First-principles data

compound, space group, case, functional, remark, defect formation energy [eV]
V2Ru3In, #123, "neutral ruthenium vacancy (4-fold site), 24-atom cell, from the pure elements", r²SCAN, doubtful: it includes the strain energy of another functional's geometry, 1.1
Cs2PdH2, Pnnm, "neutral H vacancy, 30-atom cell, from the pure elements", HSE, doubtful: it includes the strain energy of another functional's geometry, 1.4
Mg2Cd3Zn3O8, #6, "neutral magnesium interstitial, 32-atom cell, from the pure elements", r2SCAN+rVV10, -, -0.4
CuIn2, I41/acd, "neutral In vacancy (11-fold site), 24-atom cell, Cu-rich", GGA-PBEsol, -, 1.1
Ti10FeSb5, C2, "neutral Ti vacancy (15-fold site), 32-atom cell, from the pure elements", r²SCAN, doubtful, 1.8
La2Pt8P, #8, "neutral lanthanum-on-platinum antisite defect (site 2 of 5), 33-atom cell, from the pure elements", r2SCAN+SOC, doubtful: it includes the strain energy of another functional's geometry, 2.3
NbCoP, #157, "neutral cobalt vacancy, 27-atom cell, from the pure elements", HSE, doubtful: it includes the strain energy of another functional's geometry, 0.8
Ir3RhIn4, I4/mmm, "neutral N interstitial, 32-atom cell, from the pure elements", LDA, doubtful: it includes the strain energy of another functional's geometry, 2.0
Pt4S3Te5, #156, "neutral sulfur vacancy (site 1 of 3), 36-atom cell, from the pure elements", optB88-vdW, doubtful: it includes the strain energy of another functional's geometry, 1.9
In2Al3P5, I-4m2, "neutral P vacancy (next to 2 Al and 2 In), 30-atom cell, from the pure elements", GGA-PBEsol, -, 3.2
LiAgCl2, I-42d, "neutral Cl vacancy, 32-atom cell, from the pure elements", HSE, doubtful: it includes the strain energy of another functional's geometry, 3.4
ScCo2C, #180, "neutral cobalt vacancy, 36-atom cell, from the pure elements", GAM, doubtful: it includes the strain energy of another functional's geometry, 1.4
Ga2AlP3, #9, "neutral aluminum-on-gallium antisite defect (site 1 of 2), 48-atom cell, from the pure elements", LDA, doubtful: it includes the strain energy of another functional's geometry, -0.4
CsICl6, #166, "neutral cesium vacancy, 32-atom cell, from the pure elements", PET-OMat-S (machine-learned potential), -, 4.8
Y2Tl2SSe3, P3m1, "neutral Y vacancy (next to 6 Se), 32-atom cell, from the pure elements", HSE, doubtful: it includes the strain energy of another functional's geometry, 8.1
In4AlSb5, #82, "neutral aluminum vacancy, 40-atom cell, from the pure elements", GGA-PBEsol, doubtful, 2.0